DFT results

| Compound | Symmetry | Case | expt. | Method | Remark | Electron affinity (EA) [eV] |
|---|---|---|---|---|---|---|
| monoclinic WMoS₄ | Pm | two-dimensional (2D) nanosheet, 1-layer | - | revPBE | - | 3.91 |
| monoclinic W₃S₄Se₂ | Cm | two-dimensional (2D) nanosheet, 2 ML | - | rev-vdW-DF2 | doubtful | 3.66 |
| monoclinic silver fluorosulfonate | C2/m | two-dimensional (2D) nanosheet, 1-layer | - | HSE06@PBE | - | 4.02 |
| monoclinic ZrSnS₄ | P2/m | two-dimensional (2D) nanosheet, 1-layer | - | TPSS | - | 6.25 |
| rhombohedral scandium sesquioxide | R3̄c | (0001) face, film 9.6 angstroms in thickness | - | GGA-PBEsol | - | 3.91 |
| 2H-stannic sulfide | - | two-dimensional (2D) nanosheet, 1-layer | SnS2 (P-3m1): electron affinity = 4.24 eV | revPBE+D3(BJ) | - | 5.40 |
| monoclinic Al₂PAs | Cm | (010) face, film 11.9 angstroms in thickness | - | GGA-PBEsol | - | 4.47 |
| trigonal Ga₃AlAs₃Sb | P3m1 | (112̄0) face, film 6.2 angstroms in thickness | - | GGA-PBE | - | 4.49 |
| cadmium monoxide | - | (001)-cut slab, thickness ≈ 7 Å, Mg substituted for the outermost Cd | - | GGA-PBEsol | - | 3.54 |
| zinc-blende SiGe | F-43m | (110) surface, 7.9 Å film, hydrogen-capped | - | LDA | - | 3.16 |
| Ta2O5 | C2/m | (001) surface, 13.8 Å film | Ta2O5 (phase not stated): electron affinity = 3.2 eV | HSE06@PBE | - | 3.61 |
| AgP₂BiSe₆ | - | neutral P_Se (3-fold site) in a sheet, supercell size: 30 atoms | - | HSE | doubtful | 5.57 |